fluorite-type PtAl2 | r²SCAN | highest zone-center phonon frequency of the computed cell: 321.9 cm⁻¹
VMnAl2 (F-43m) | optB86b-vdW | bulk modulus K: 172 GPa
InGa3Te3S (P3m1), at 0.5 GPa | DD-PBE0 | theoretical smallest valence-to-conduction band gap at the same k-point: 1.149 eV
rhombohedral LaPdZn2 intermetallic (#160) | GGA-PBEsol | formation energy from the elements: -0.5 eV per atom
cristobalite-type BPO4, P = 12 GPa | r²SCAN (remark: without LO-TO splitting) | maximum zone-center phonon frequency (no LO-TO splitting): 1117 cm⁻¹
tetragonal Sr2FeO2F2 (#139) | PET-OMat-S (machine-learned potential) (remark: without LO-TO splitting) | maximum zone-center phonon frequency (no LO-TO splitting): 481 cm⁻¹
orthorhombic Cs2Li4PSb (#25) | HISS+SOC | lowest optical phonon frequency at Γ (imaginary shown as negative): 28.04 cm⁻¹
Zr3S2Se4 (R3), at 1.5 GPa | B1WC | theoretical smallest valence-to-conduction band gap at the same k-point: 1.917 eV
BaAu2Sn2 (I4/mmm), on the lattice of BaAu2Ga2 | HSE | lowest optical phonon frequency at Γ (imaginary shown as negative): 51.95 cm⁻¹
monoclinic Cd2Si2P3As (#5) | r²SCAN | lowest optical phonon frequency at Γ (imaginary shown as negative): 63.67 cm⁻¹ | average high-frequency dielectric constant: 10.01 | mean long-wavelength refractive index: 3.164
orthorhombic titanium gallium silicide TiGaSi (#63), P = 3 GPa | GGA-PBEsol (remark: without LO-TO splitting) | maximum zone-center phonon frequency (no LO-TO splitting): 412 cm⁻¹
AgCu2SiS4 (I-42m) | PET-MAD-S 1.6 (machine-learned potential) | elastic stiffness c44: 32.05 GPa | νH: 0.360 | polycrystalline longitudinal elastic wave velocity vl: 4.909 km s⁻¹ | transverse elastic wave velocity in the polycrystal: 2.297 km s⁻¹ | Debye temperature (elastic): 290.2 K